Calculated properties

hybrid DFT (HSE06) gives a Hf-on-Al substitution in cubic Ga7AlAs8 [F-43m] (alloy with ordered site occupancies) a distance from the Hf atom to its nearest neighbour, As (charge +1) of 2.59 Å, a displacement of the Hf atom from the lattice site (charge +1) of 0.07 Å, a distance from the Hf atom to its nearest neighbour, As (charge 0) of 2.58 Å and a displacement of the Hf atom from the lattice site (charge 0) of 0.04 Å.